Simulation summary

Crystal; System; Functional; Remark; Result
Br-substituted 2H-MoTe2 (P63/mmc, 1% of Te replaced, N_Br = 2.6×10²⁰ cm⁻³); bulk layered crystal, periodic neutral dopants, undoped r2SCAN+rVV10 lattice, site symmetry m, no SOC; TASK on r²SCAN+rVV10 geometries; "not checked against measurements; another form is close in energy, and other methods may prefer it"; "total magnetization per dopant atom 1 μB; μ(Br) 0.01 μB; magnetic moment on the atoms neighboring Br 1.50 μB"
2H-WSe2 (P63/mmc) with 6.25% of the Se atoms replaced by F (2.0×10²¹ cm⁻³); bulk layered crystal, periodic neutral dopants, undoped r2SCAN+rVV10 lattice, site symmetry m, no SOC; r²SCAN on r²SCAN+rVV10 geometries; "not checked against measurements; another form is close in energy, and other methods may prefer it"; "total magnetization per dopant atom 1 μB; μ(F) 0.04 μB; magnetic moment on the atoms neighboring F 0.81 μB"
P63mc GaN containing 1.2×10²¹ cm⁻³ of Sn_N substitutional defects (2.78% of N sites); regularly spaced neutral dopants, constrained to the pristine r2SCAN cell, no SO coupling; HSE06 on r²SCAN geometries; not checked against measurements; "total magnetization per dopant atom 1 μB; μ(Sn) 0.32 μB; magnetic moment on the atoms neighboring Sn 0.17 μB"
niobium-doped c-SrTiO3 (Pm-3m) (Nb on 12.5% of Ti sites, 2.1×10²¹ Nb atoms per cm³); regularly spaced neutral dopants, constrained to the pristine r2SCAN cell, no SO coupling; HSE06 on r²SCAN geometries; "not checked against measurements; forms that distort the whole host were lower; unreliable, as the coarse k-mesh may polarize the carriers falsely"; "total magnetization per dopant atom 0.29 μB; μ(Nb) 0.00 μB; magnetic moment on the atoms neighboring Nb -0.01 μB"
β-phase Ga2O3 (C2/m) at a doping level of 3.2×10²¹ cm⁻³ (Mn substituting for 8.33% of the Ga atoms); uncharged dopants in a regular array, each next to 6 oxygen atoms, r2SCAN lattice as before doping, mirror-only site symmetry, SOC ignored; TASK on r²SCAN geometries; "not checked against measurements; another form is close in energy, and other methods may prefer it"; "total magnetization per dopant atom 4 μB; μ(Mn) 3.86 μB; magnetic moment on the atoms neighboring Mn -0.05 μB"
Ge-doped InAlP2 (P4̅m2), 6.25% Ge_P, 1.4×10²¹ cm⁻³; neutral dopants arranged periodically in an ordered alloy, fixed undoped r2SCAN cell, without spin-orbit interaction; r2SCAN; not checked against measurements; "total magnetization per dopant atom 0.26 μB; μ(Ge) 0.05 μB; magnetic moment on the atoms neighboring Ge 0.03 μB"